Computed values

According to PBEsol on HSE06 geometries, a complex of Au at a substitutional site and an interstitial Li atom in Si (charge 0, spin 1, about C3v symmetry, nucleus: Si with 4 Si at 2.35 to 2.36 Å, 3.84 Å from the atom with the most spin, mean of 6 alike) (remark: the ground state is unsure; the isotropic part lacks core polarization) has an isotropic ²⁹Si hyperfine coupling a of -4.99 MHz and an axial ²⁹Si hyperfine coupling b (A∥ = a + 2b) of -1.60 MHz.

According to DD-PBE0 on HSE06 geometries, a complex of a S substitutional on C and an interstitial F atom in 4H-SiC (P63mc) (4H polytype, charge 0, spin 1/2, on the hexagonal site of C, about Cs symmetry, nucleus: Si with 4 C at 1.87 to 1.89 Å, 3.12 Å from the atom with the most spin, mean of 2 alike) (remark: probably depends on the cell's size; a mean over unlike nuclei or directions; rough, as it's sensitive to the k-mesh; the isotropic part lacks core polarization) has an isotropic ²⁹Si hyperfine coupling a of -22.5 MHz and an axial ²⁹Si hyperfine coupling b (A∥ = a + 2b) of -1.40 MHz.

At the HSE06 level, a Mn substitutional on Hf in hafnon (HfSiO4) (charge +2, spin 5/2, about Cs symmetry, nucleus: Si with 4 O at 1.60 to 1.66 Å, 2.64 Å from the atom with the most spin) (remark: the isotropic part lacks core polarization) shows an isotropic ²⁹Si hyperfine coupling a of -3.82 MHz and an axial ²⁹Si hyperfine coupling b (A∥ = a + 2b) of -0.69 MHz.

According to HSE06, a Nb substitutional on Si in β-Si3N4 (charge 0, spin 1/2, about Cs symmetry, nucleus: Si with 4 N at 1.69 to 1.77 Å, 2.97 Å from the atom with the most spin) (remark: the isotropic part lacks core polarization) has an isotropic ²⁹Si hyperfine coupling a of -42.7 MHz and an axial ²⁹Si hyperfine coupling b (A∥ = a + 2b) of -1.50 MHz.